compound  space group  case  functional  remark  work function [eV]
intermetallic LaPdBi₂  P4/nmm, tetragonal  (101) facet, 8.4 Å thick layer  DFT (PBEsol)  -  4.15
intermetallic Y₃NiIn₂Ga₃  P6̄2m, hexagonal  (101̄0) facet, 18.4 Å thick layer  r2SCAN+rVV10  -  3.66
intermetallic Ti₃In  Pmmn, orthorhombic  (100) facet, 11.8 Å thick layer  DFT (r2SCAN)  -  4.32
intermetallic YAg₈  I4/mmm, tetragonal  (101) facet, 7.6 Å thick layer  rev-vdW-DF2  -  4.23
molybdenum borocarbide (Mo₂BC)  Cmcm, orthorhombic  (001) facet, 9.1 Å thick layer  hybrid DFT (HSE06)  -  4.38
MgInAl  P4/nmm  (100) surface, 7.7 Å film  hybrid DFT (HSE06)  -  3.79
intermetallic Sc₂FeCo₃  P6₃/mmc, hexagonal  (101̄0) facet, 8.4 Å thick layer  hybrid DFT (HSE06)  doubtful  3.30
intermetallic Sc₃CoGa₃Sn₂  P6̄2m, hexagonal  (101̄0) facet, 6.0 Å thick layer  DFT (PBEsol)  -  4.00
HfTa₂MoC₄ (hafnium tantalum molybdenum carbide)  C2/m, monoclinic  (010) facet, 4.7 Å thick layer  DFT (r2SCAN)  -  4.03
vanadium aluminum carbide (V₂AlC)  R3m, rhombohedral  (112̄0) facet, 4.3 Å thick layer  DFT (r2SCAN)  -  4.14
CaYAgAl  F-43m  (110) surface, 10.2 Å film  DFT (PBEsol)  -  3.28
intermetallic BaMn₂Bi₂  I4/mmm, tetragonal  (101) facet, 4.3 Å thick layer  HSEsol  not the ground state; doubtful  3.58
WRhPtNi  I-4m2  (100) surface, 9.5 Å film  r2SCAN-L  -  5.00
La₅SnTe₄ (lanthanum tin telluride)  I4/m, tetragonal  (100) facet, 10.2 Å thick layer  DFT (PBEsol)  -  2.96
intermetallic IrPt  I4₁/amd, tetragonal  (001) facet, 7.8 Å thick layer  r2SCAN+SOC  -  5.67
lutetium polonide (LuPo)  Fm3̄m, cubic  (110) facet, 10.9 Å thick layer  hybrid DFT (HSE06)  -  3.35